Simulation summary

Within DFT-r2SCAN, GaSc4CSb (space group Cmcm) is found to have a mean atoms-in-molecules (AIM) basin volume for Sc of 12.0 Å^3, a mean atoms-in-molecules (AIM) basin volume for Ga of 36.9 Å^3, a mean atoms-in-molecules (AIM) basin volume for C of 16.3 Å^3 and a mean atoms-in-molecules (AIM) basin volume for Sb of 40.3 Å^3.

BaEr2CoO5 (space group Immm) was studied in r2SCAN+U, where its formation energy per atom equals -3.2 eV atom⁻¹.

Within DFT-r2SCAN, SrNiIn intermetallic (space group C2/m) is found to have a strontium electric field gradient (V_zz) of -4.30 ×10²¹ V/m², a strontium electric field gradient (EFG) asymmetry parameter of 0.05, a modulus of the strontium nuclear quadrupole coupling e²Qq/h of 31.7 MHz, a highest ν_NQR(Sr) of 5.28 MHz, a nickel electric field gradient (V_zz) of 2.50 ×10²¹ V/m² and a nickel electric field gradient (EFG) asymmetry parameter of 0.15.

Within r2SCAN shifted to the HSE06 gap, TmAl3B4O12 (space group R32) (remark: 4f levels left out) is found to have a direct optical absorption onset E_onset at 1 μm⁻¹ of 7.71 eV, a calculated onset–gap separation (E_onset − E_gap) of 0.08 eV, a direct optical absorption onset E_onset at 10 μm⁻¹ of 8.35 eV, a direct-transition absorption coefficient α(589 nm) of 0.00 per μm and an ideal PCE at 0.5 μm absorber thickness (direct transitions only) of 0.0 %.

Within DFT-r2SCAN, Li4PTe (space group P-1) is found to have an energy offset between the first and second valence bands of 0.08 eV.

MnAuBr6 (space group C2/m) was studied in r2SCAN+U+rVV10, where its electron occupation of the 3d subshell per manganese atom equals 5.2, its DOS-weighted average of E − E_VBM over occupied Mn 3d states equals -3.75 eV, its electron occupation of the 5d subshell per gold atom equals 9.2, its DOS-weighted average of E − E_VBM over occupied Au 5d states equals -3.98 eV, its electron occupation of the 4p subshell per bromine atom equals 5.3 and its DOS-weighted average of E − E_VBM over occupied Br 4p states equals -1.90 eV.

Ca2Pt2In3Sn intermetallic (space group Cm) was studied in DFT-r2SCAN, where its calculated band-gap energy (incl. SOC) equals 0.00 eV.

Within r2SCAN+U+rVV10, MnH6S4O16 (space group P21/c) is found to have an electron occupation of the 3d subshell per manganese atom of 5.1, a DOS-weighted average of E − E_VBM over occupied Mn 3d states of -1.71 eV, an electron occupation of the 1s subshell per hydrogen atom of 0.4, a DOS-weighted average of E − E_VBM over occupied H 1s states of -9.61 eV, an electron occupation of the 3p subshell per sulfur atom of 1.3 and a DOS-weighted average of E − E_VBM over occupied S 3p states of -7.65 eV.

Within DFT-r2SCAN, RbInSe2O8 (space group R-3) is found to have a modulus of the indium nuclear quadrupole coupling e²Qq/h of 35.4 MHz, a highest ν_NQR(In) of 5.90 MHz, a selenium electric field gradient (V_zz) of -6.61 ×10²¹ V/m² and a selenium electric field gradient (EFG) asymmetry parameter of 0.00.

Within r2SCAN+U, strontium silver iron oxide (Sr3AgFe2O8) (space group Pmm2) is found to have a magnetic moment of 0.0 μ_B/atom.

Within DFT-r2SCAN, strontium lanthanum nitride (SrLaN2) (space group C2/m) is found to have an average Sr Bader charge of 1.41 e, an average La Bader charge of 1.51 e and an average N Bader charge of -1.46 e.

Within r2SCAN with spin–orbit coupling, C7H2Ag2O6 (space group C2/c) is found to have a band gap E_g including spin-orbit coupling (r2SCAN) of 1.88 eV.

Within DFT-r2SCAN, BaSbF7 (space group P-1) is found to have an electron effective mass at 14° from the b axis of 0.82 m_e, a m_e* at 23° from [1−1−1] of 0.93 m_e and a m_e* at 22° from [101] of 1.1 m_e.

Cu3TiP4O16 (space group Pm) was studied in DFT-r2SCAN, where its formation energy per atom equals -2.0 eV atom⁻¹.

Within r2SCAN+rVV10, HfTe6Cl6 (space group Pbcm) is found to have a mean atoms-in-molecules (AIM) basin volume for Hf of 11.5 Å^3, a mean atoms-in-molecules (AIM) basin volume for Te of 33.5 Å^3 and a mean atoms-in-molecules (AIM) basin volume for Cl of 30.1 Å^3.

Within r2SCAN+rVV10, silver gold telluride (Ag2AuTe2) (space group C2/m) is found to have a volume-normalised absorption cross-section of a small spherical particle in water over 400–700 nm of 14 μm²/μm³ and a volume-normalised absorption cross-section of a small spherical particle in water over 700–1350 nm of 4.5 μm²/μm³.